First-principles data

formula, space group, method, result
CuGe₂Pr, Cmcm, r2SCAN, praseodymium 5d density of states at the Fermi energy per eV per praseodymium atom 0.35; copper 3d density of states at the Fermi energy per eV per copper atom 0.061; germanium 4s density of states at the Fermi energy per eV per germanium atom 0.046; germanium 4p density of states at the Fermi energy per eV per germanium atom 0.16
AlTeI, C2/m, r2SCAN+rVV10, mean Bader atomic volume of aluminum 8.0 Å3; mean Bader atomic volume of tellurium 48.4 Å3; mean Bader atomic volume of iodine 51.5 Å3
BrCrI₂, C2/m, r2SCAN+U+rVV10, electron effective mass m* (in-plane) 3.0 m₀; electron effective mass for density of states calculations 2.0 m₀; CB effective density of states at 300 K 7.3e+19 per cm³; gap to the next-higher conduction band in the same spin channel 0.00 eV; energy separation to the opposite-spin conduction band minimum 1.52 eV; effective mass of a hole (m*h) 1.1 m₀
Ba8AgBi5, I-4, r2SCAN+rVV10, band gap pressure coefficient -35.6 meV/GPa; computed band gap volume deformation potential 0.92 eV; computed rate of change of the minimum vertical gap with the natural logarithm of volume 1.20 eV; bulk modulus 26.0 GPa